DFT results

## α-cristobalite SiO<sub>2</sub>(101) surface with 4.9 single silanol groups per nm², gain peak (mostly the scissor of CH2 bonded to C and O) in the infrared difference spectrum (after less before, reacting groups only, field normal to the surface, 20 cm-1 line width) of the step O-H* + Hf(OEt)4 → O-Hf(OEt)3* + EtOH, lateral cell size 1.6 nm²
r2SCAN+rVV10 results
remark: not checked against measurements; the product may have lower forms
infrared intensity gained (per cell, as that of one line of the same height): 2.4 km/mol

## H-terminated Si(100)-(2×1) (one H per dimer atom), gain peak (mostly the Si-H stretch of SiH bonded to three Si; the 3rd highest in wavenumber of 3 such) in the infrared difference spectrum (after less before, reacting groups only, field normal to the surface, 20 cm-1 line width) of the step Si-H* + Ir(acac)3 → Si-Ir(acac)2* + Hacac, lateral cell size 1.2 nm²
r2SCAN+rVV10 results
remark: not checked against measurements; the product may have lower forms
infrared intensity gained (per cell, as that of one line of the same height): 12 km/mol